Q: What does r2SCAN give for NiTi2S4 in C2/m?
A: The mass density is 4.12 g/cm3, the decomposition energy ΔE<sub>d</sub> (compound minus competing phases) is 8 meV/atom, the atomization energy per atom is 5.03 eV per atom and the density of states at the Fermi level is 0.32 per eV per atom.

Task: estimate the r2SCAN result for RbCuF6 in R-3.
Answer: mass density 3.73 g/cm3, decomposition energy ΔE<sub>d</sub> (compound minus competing phases) 36 meV/atom and atomization energy per atom 2.87 eV per atom

Q: What does r2SCAN+U give for CoK<sub>3</sub>O<sub>4</sub> in I-42m, no. 121?
A: The mass density is 2.77 g/cm3 and the decomposition energy ΔE<sub>d</sub> (compound minus competing phases) is 102 meV/atom.

Task: estimate the r2SCAN+rVV10 result for CaGeSe<sub>2</sub> in Pm, no. 6.
Answer: mass density 4.49 g/cm3, decomposition energy ΔE<sub>d</sub> (compound minus competing phases) 37 meV/atom and atomization energy per atom 4.17 eV per atom

Q: What does r2SCAN give for B<sub>2</sub>TeO<sub>6</sub> in P2<sub>1</sub>/c, no. 14?
A: The mass density is 4.15 g/cm3, the decomposition energy ΔE<sub>d</sub> (compound minus competing phases) is 15 meV/atom and the atomization energy per atom is 5.33 eV per atom.

Q: What does r2SCAN give for Y<sub>4</sub>Na<sub>5</sub>Si<sub>4</sub>O<sub>16</sub>F in I-4, no. 82?
A: The mass density is 3.95 g/cm3, the decomposition energy ΔE<sub>d</sub> (compound minus competing phases) is 3 meV/atom and the atomization energy per atom is 6.09 eV per atom.

Q: What does r2SCAN+rVV10 give for AlB2-type HfB2 in P6/mmm?
A: The mass density is 11.27 g/cm3, the decomposition energy ΔE<sub>d</sub> (compound minus competing phases) is -276 meV/atom, the atomization energy per atom is 7.53 eV per atom and the density of states at the Fermi level is 0.09 per eV per atom.
Measurements on HfB2 (P6/mmm) find a density of 11.2 g/cm³ (hexagonal, theoretical density) and a cohesive energy of 494 kcal/mol, or 7.14 eV per atom (derived from formation enthalpy at 298 K).

Task: estimate the r2SCAN result for NaCaBO3 in P63/m.
Answer: mass density 2.67 g/cm3 and atomization energy per atom 5.71 eV per atom